Task: estimate the DFT-r2SCAN result for ZrNi4Ir (F-43m).
Answer: DOS at the Fermi level 0.69 per eV per atom

Task: estimate the r2SCAN+U+rVV10 result for RbFe₂Cl₈ (C2/m, monoclinic).
Answer: DOS at the Fermi level 0.11 per eV per atom

Q: What does DFT-r2SCAN give for Rh6InGa5 (Cmmm)?
A: The DOS at the Fermi level is 0.37 per eV per atom.

Q: What does DFT-r2SCAN give for BaSr₂BiO₆ (P2₁/c, monoclinic)?
A: The DOS at the Fermi level is 0.28 per eV per atom.

Q: What does DFT-r2SCAN give for La₂TiCuAs₂O₂ (P4̄m2, tetragonal)?
A: The DOS at the Fermi level is 0.22 per eV per atom.

Q: What does DFT-r2SCAN give for Sc₂Mn₃Ru (P6₃/mmc, hexagonal)?
A: The DOS at the Fermi level is 0.61 per eV per atom.

Task: estimate the r2SCAN+rVV10 result for BaLaRh₂Sb₂ (P3̄m1, trigonal).
Answer: DOS at the Fermi level 0.76 per eV per atom

Q: What does DFT-r2SCAN give for ScTaN₂ (P6₃/mmc, hexagonal)?
A: The DOS at the Fermi level is 0.007 per eV per atom.

Q: What does DFT-r2SCAN give for Sr₂Ag₃ (Immm, orthorhombic)?
A: The DOS at the Fermi level is 0.39 per eV per atom.

Task: estimate the DFT-r2SCAN result for Ti7GaN2 (Fm-3m).
Answer: DOS at the Fermi level 0.74 per eV per atom

Task: estimate the DFT-r2SCAN result for GdAl₃C₃ (P6₃/mmc, hexagonal).
Answer: DOS at the Fermi level 0.023 per eV per atom

Q: What does DFT-r2SCAN give for Y₂Ni₂Al₃ (C2/m, monoclinic)?
A: The DOS at the Fermi level is 0.63 per eV per atom.